At the LAK level, tetragonal Mg14GaSn (space group No. 123) shows a D(E) averaged from about 0.4 eV below to about 0.4 eV above EF of 0.374 states/eV per atom. According to hybrid DFT (HSE06), a neutral Mg vacancy in MgPd4In3 (space group I4/mmm) (32-atom cell) has a D(E) averaged from about 0.4 eV below to about 0.4 eV above EF of 0.302 states/eV per atom.